First-principles data

formula, symmetry, system, theory, remark, result
RuCuAl2, P4/mmm, -, PBEsol, -, mean density of states in a window of roughly ±0.2 eV centred on E_F 0.303 states/eV per atom; Fermi velocity averaged over the Fermi surface 6.527 10⁵ m/s
NbPbS2, P6_3/mmc, "point defect I_S, 1-in-16 replacement", PW91, doubtful: it includes the strain energy of another functional's geometry, substitution energy 1.33 eV
Y2LuScO6, R3, -, PBEsol, doubtful: it includes the strain energy of another functional's geometry, E_f -3.60 eV/atom
AlGaS2Te, Imm2, "point defect Bi_Te (next to 2 Ga), 1-in-6 replacement", AM05, -, total magnetic moment per cell 0.999 μB; largest single-site spin moment (m_max) 0.529 μB